Computed values

triclinic TeSe₃O [P1] (+1.5% biaxial strain parallel to (001)) was studied in DD-r²SCANH, where its calculated smallest direct gap equals 1.904 eV.
Within r²SCAN, a sheet of Sn4Se3Te (+1.5% biaxial strain in its plane) is found to have a calculated smallest direct gap of 1.469 eV.
tetragonal CClAs [I4mm] was studied in HSE06+D3, where its calculated smallest direct gap equals 4.232 eV, its C11 equals 2.51 GPa, its C12 equals 3.50 GPa, its C13 equals 1.99 GPa, its C33 equals 4.55 GPa and its C44 equals -0.88 GPa.
monoclinic C₄H₁₀F₄GeS₂ [P2₁/c] was studied in HSE06+D3(BJ), where its calculated smallest direct gap equals 6.007 eV.
orthorhombic OF₂ [Pnma] was studied in DD-r²SCANH, where its calculated smallest direct gap equals 10.21 eV.
Within rVV10, urea phase IV (CH₄N₂O) (at a pressure of 0.5 GPa) is found to have a calculated smallest direct gap of 5.226 eV.
RbInP [C2/m] was studied in HSE06, where its calculated smallest direct gap equals 1.469 eV.
Within GLLB-SC, tetragonal NaGaTe₂ [P-4m2] (-0.5% biaxial strain parallel to (001)) is found to have a calculated smallest direct gap of 1.252 eV.